According to DFT (r2SCAN), Sr2Zn4InGa3 (P-4m2) has an unscreened plasma energy of the conduction electrons of 5.85 eV, a minimum Drude plasma frequency over polarization directions of 5.57 eV, a ħω of the lowest plasmon of 12.02 eV, a plasmonic quality factor −ε$_{1}$/ε$_{2}$ at 633 nm of 0.14, a solar absorptance α$_{s}$ (opaque) of 37 % and a T$_{vis}$ of a 10 nm film of 26 %.
According to DFT (r2SCAN), Ti$_{2}$Pd$_{8}$As (Immm, no. 71) has an As 4p electron count per atom (filled states) of 3.5 and a mean energy of the filled arsenic 4p states measured from the Fermi level of -5.13 eV.
At the DFT (r2SCAN) level, Ti$_{2}$W$_{3}$ (R-3m, no. 166) shows a Fermi-level density of states g(E$_{F}$) in the presence of SOC of 1.03 per eV per atom and a cohesion energy calculated with SO coupling of 6.45 eV per atom.
At the r2SCAN+U level, LaCrRuO6 (P-1) shows a La 5d electron count per atom (filled states) of 1.0, a band center ε_5d − E$_{VBM}$ of occupied La states of -3.70 eV, a La 4f electron count per atom (filled states) of 0.2, a band center ε_4f − E$_{VBM}$ of occupied La states of -2.53 eV, a Cr 3d electron count per atom (filled states) of 3.9 and a band center ε_3d − E$_{VBM}$ of occupied Cr states of -3.19 eV.